DFT results

Formula, Space group, Case, Theory, Remark, Electron effective mass [m_e]
Pb4 S1 Se1 Te2, C2/m, -, rev-vdW-DF2, doubtful, 0.13
anhydrite (CaSO4), Cmcm, +0.8% uniaxial strain along [100], LDA, -, 0.53
Al3 As1 Ga1 P3, R3m, "ε_[0001] = +3%, uniaxial", LDA, -, 0.33
h-BN, P63/mmc, +0.8% uniaxial strain along [11-20], GFN1-xTB (tight binding), -, 0.72